Computed values

When the etch step (*Si)3Si(NH2) + H2O(g) → (*Si)2Si(NH2)(OH) + *SiH (H2O breaking the Si-Si back bond) on H-terminated Si(111) (one H per surface Si atom) (A_cell = 1.15 nm²) is calculated with HSE06-D3(BJ)//r2SCAN+rVV10 with a ωB97M-V cluster correction (remark: r2SCAN+rVV10 missed its lab check on barriers), the activation energy from the adsorbed state is 2.02 eV, the transition-state energy relative to the separated reactants is 1.77 eV and the energy barrier for the reverse reaction is 1.84 eV. When the etch step (*O)Si(CH3)3 + HF(g) + HF(g) → *OH + HF(g) + SiF(CH3)3(g) (HF breaking the last Si-O back bond, with a second HF as the proton's relay) on methyl-capped low-cristobalite SiO2(101) with 2.4 trimethylsiloxyl groups and 2.4 OH per nm² (1.63 nm² slab cell) is calculated with ωB97M-V//r2SCAN+rVV10 (remark: r2SCAN+rVV10 missed its lab check on barriers; a higher saddle may lie on the way), the activation energy from the adsorbed state is 1.51 eV, the transition-state energy relative to the separated reactants is 0.29 eV and the Ea,rev (from the adsorbed products) is 1.41 eV. We ran rev-vdW-DF2//r2SCAN+rVV10 on the reaction C2H5S* → C2H4 + S* + H* at a full inhibitor layer of ethanethiol (bound by EtSH + OH* → C2H5S* + H2O; 3.3 per nm²) on amorphous HfO2 with 6.7 OH per 100 Å² of surface (in-plane cell area 1.19 nm²) (remark: r2SCAN+rVV10 missed its lab check on layers' densities and losses; one patch of a glass that a learned potential made; the reference surface relaxed to a lower form) and found that its activation barrier is 1.96 eV, its heat of reaction at the DFT energy level (ΔE), to adsorbed products is 1.31 eV, its ΔEr (gaseous product desorbed) is 1.68 eV and its energy of desorption of the volatile product is 0.37 eV. When the ligand transfer F* + SiCl2(CH3)2 → Cl* + SiFCl(CH3)2, which hands Cl to a top Ti atom (originally bonded to 4 O and 2 F) on fluorinated anatase TiO2(101) carrying 10.3 F/nm² (1.16 nm² slab cell) is calculated with HSE06-D3(BJ)//r2SCAN+rVV10 (remark: r2SCAN+rVV10 missed its lab check on barriers), the activation energy from the adsorbed state is 1.40 eV, the transition-state energy relative to the separated reactants is 0.92 eV and the Ea,rev (from the adsorbed products) is 0.81 eV. When the reaction SiMe(NMe2)3 → C7H20N3Si* + H* (by C-H scission, with the H going to the surface's N; SiMe(NMe2)3 = tris(dimethylamino)(methyl)silane) on clean (100)-oriented TiN surface (in-plane cell area 1.16 nm²) is calculated with rev-vdW-DF2//r2SCAN+rVV10 (remark: r2SCAN+rVV10 missed its lab check on barriers), the activation barrier from the adsorbed state is 1.07 eV and the transition-state energy relative to the separated reactants is 0.07 eV. When the reaction N-H* + AlEt3 → N-AlEt2* + C2H6 (first ligand exchange) on β-phase Si3N4(0001) with surface group densities of 6.0 nm⁻² (NH2) and 6.0 nm⁻² (NH) (in-plane supercell area 1.50 nm²) is calculated with ωB97M-V//r2SCAN+rVV10 with a CCSD(T) cluster correction (remark: r2SCAN+rVV10 missed its lab check on barriers), the activation energy from the adsorbed state is 1.36 eV, the transition-state energy relative to the separated reactants is -0.32 eV and the activation energy of the reverse reaction starting from the adsorbed products is 1.44 eV. We ran HSE06-D3(BJ)//r2SCAN+rVV10 on the reaction BH3(g) → BH2* + H* (dissociative adsorption) at the two atoms of one dimer (bare Ge and bare Ge) on bare (2×1) surface of three epitaxial Ge layers on Si(001) (in-plane supercell area 2.36 nm²) (remark: r2SCAN+rVV10 missed its lab check on barriers) and found that its activation energy from the adsorbed state is 0.14 eV, its transition-state energy relative to the separated reactants is -1.28 eV and its activation energy for the back reaction is 0.14 eV. We ran optB88-vdW//r2SCAN+rVV10 on the reaction OH* + FC6H4NH2 → C6H5FN* + H2O on amorphous Al2O3 with 7.2 OH per 100 Å² of surface (in-plane cell area 1.11 nm²) (remark: r2SCAN+rVV10 missed its lab check on barriers; one patch of a glass that a learned potential made; the slab has a lower form) and found that its activation barrier from the adsorbed state is 1.53 eV and its transition-state energy relative to the separated reactants is 0.02 eV. When the reaction Hf(NEtMe)4 → Hf(NEtMe)3* + NEtMe* (dissociative adsorption) on bare Ge(100) with asymmetric dimers in a p(2×2) arrangement (in-plane supercell area 1.28 nm²) is calculated with rev-vdW-DF2//r2SCAN+rVV10 (remark: r2SCAN+rVV10 missed its lab check on barriers; a lower path may exist; crowded by its periodic images), the activation energy from the adsorbed state is 0.76 eV, the transition-state energy relative to the separated reactants is -1.34 eV, the activation energy for the back reaction is 0.30 eV and the overall reaction barrier, maximum energy rise from any state to a subsequent state is 0.76 eV. We ran RPBE//r2SCAN+rVV10 on the reaction H* + H* → H2(g) (recombinative desorption) at the two atoms of one dimer (Si-H and Si-H) on Si0.75Ge0.25(001)-(2×1) at the Si in-plane lattice parameter (ε = −1.0%), otherwise clean (in-plane supercell area 2.36 nm²) (remark: r2SCAN+rVV10 missed its lab check on barriers; one random arrangement of the alloy) and found that its activation energy is 2.29 eV and its activation energy of the reverse reaction starting from the adsorbed products is 0.68 eV. We ran HSE06-D3(BJ)//r2SCAN+rVV10 on the reaction GeH4(g) → GeH3* + H* (dissociative adsorption; GeH3 goes to the C atom and H to the Si atom) at the two atoms of one dimer (bare Si and bare C) on clean Si(001)-(2×1) surface (in-plane supercell area 2.36 nm²) (remark: r2SCAN+rVV10 missed its lab check on barriers) and found that its activation energy from the adsorbed state is 0.26 eV, its transition-state energy relative to the separated reactants is -0.28 eV, its activation energy for the back reaction is 1.97 eV and its overall reaction barrier, maximum energy rise from any state to a subsequent state is 0.26 eV. When the ligand transfer F* + SiBr4 → Br* + SiFBr3, which hands Br to a top La atom (originally bonded to 9 F) on LaF3(0001) (1.33 nm² slab cell) is calculated with ωB97M-V//r2SCAN+rVV10 (remark: r2SCAN+rVV10 missed its lab check on barriers), the activation energy from the adsorbed state is 0.27 eV, the transition-state energy relative to the separated reactants is -0.43 eV, the Ea,rev (from the adsorbed products) is 1.12 eV and the maximum energy climb along the path through desorption, from any state to a later one is 0.72 eV. When the etch step *ReF + *F → ReF2(g) (the Re is an adatom, and takes F from the terrace) on Re(0001) with 3.8×10¹⁴ cm⁻² F adsorbed on the terrace (1.05 nm² slab cell) is calculated with r2SCAN+rVV10 (remark: not checked against measurements), the activation energy is 0.67 eV and the Ea,rev (from the adsorbed products) is 0.83 eV. We ran rev-vdW-DF2//r2SCAN+rVV10 on the etch step *NH + HCl(g) → Cl (on 1 Ga) + *NH-H (HCl splitting its H-Cl bond) on (10-10) face of GaN with one F adsorbed on each topmost Ga site and one H on each topmost N site (A_cell = 0.99 nm²) (remark: not checked against measurements) and found that its activation energy from the adsorbed state is 1.90 eV, its transition-state energy relative to the separated reactants is 1.48 eV and its energy barrier for the reverse reaction is 0.47 eV. When the reaction Si-CH3 + CH3OH → Si-OCH3 + CH4 of one molecule with one Si-CH3 bond in hydrogenated amorphous SiCN with 39 atomic percent hydrogen (simulated as Si36N22C28H54) (bond with the minimum transition-state energy among those sampled) is calculated with PBE0-D3(BJ) on r2SCAN+rVV10 geometries (remark: barely checked against measurements; the glass is a bond-switching model; probably about 0.2 eV too low, to judge by coupled cluster on molecules), the reaction barrier measured from the molecule's most stable state beside the bond is 1.76 eV.